dissociation of adsorbed CH3OH into adsorbed CH3O and H on Cl-precovered Ru(0001) (5.9 Cl atoms per nm²), cell cross-section 1.02 nm^2; harmonic transition-state theory on rev-vdW-DF2 (remark: this method missed its lab check on clean surfaces' barriers; any barrier to entering the layer is left out); log10 of the reactive sticking probability at 300 °C, assuming no blocking by the layer: -2.8